Computed values

Task: estimate the DFT-r2SCAN result for an O atom (bonded to 2 In and 2 Zn; 2.59 Å from the defect) at an O vacancy with one H 2.2 Å away (charge -1; as H on metal; the missing O was bonded to 1 In and 3 Zn; the metals nearest to the vacant site are Zn at 1.6 Å, In at 1.9 Å, Zn at 2.1 Å, Zn at 2.2 Å and Zn at 3.2 Å) in a-InZnO (In:Zn = 1:3) (remark: not checked against measurements; a learned potential made the glass; the structure isn't a minimum in HSE06; it may ionize in a larger cell; metals trap two of the electrons, and in HSE06 such forms are almost never as stable as charge +1; without the cell's charged background, about 0.2 eV higher per unit of positive charge; with the core hole its sign may differ).
Answer: initial-state O 1s binding-energy shift (relative to its element's mean in the defect-free film) -0.10 eV and initial-state O 1s binding-energy shift (relative to the same atom without the defect) -0.15 eV